Crystal  Symmetry  System  Method  Density of states within about 0.4 eV of the Fermi energy [states/eV per atom]
Y3Si2I  P-3m1  -  DFT (PBE)  0.324
B2 YCu  -  silver atom occupying a copper lattice site, 1 in 16  DFT (PBEsol)  0.709